Simulation summary

| Compound | System | Functional | Remark | Stable charge state (EF at VBM of orthorhombic Hf₀.₅Zr₀.₅O₂) [e] | Most stable charge state for EF at the conduction band minimum of orthorhombic Hf₀.₅Zr₀.₅O₂ [e] |
|---|---|---|---|---|---|
| interstitial H near the interface of orthorhombic Hf0.5Zr0.5O2(100) on amorphous SiO2 | 4.0 Å into the orthorhombic Hf0.5Zr0.5O2 from interface 2, bonded to 1 O at charge +1, bonded to 2 Hf + 1 Zr at charge -1 | TASK | one site in one model; shallow levels aren't counted | 1 | -1 |